DFT results

amorphous InGaZnO4 quenched at 270 K/ps, Zn atom (bonded to 4 O; 2.92 Å from the defect) at an O vacancy (charge +2; the missing O was bonded to 1 In and 3 Zn; nearest metals Zn at 1.9 Å, Zn at 2.1 Å, In at 2.6 Å, Zn at 2.9 Å and Ga at 3.3 Å) by HSE06 on r2SCAN geometries (remark: such values missed their lab check; a learned potential made the glass; includes a lasting rearrangement of the glass) -> C_Q (e²qQ/h) of ⁶⁷Zn 21.7 MHz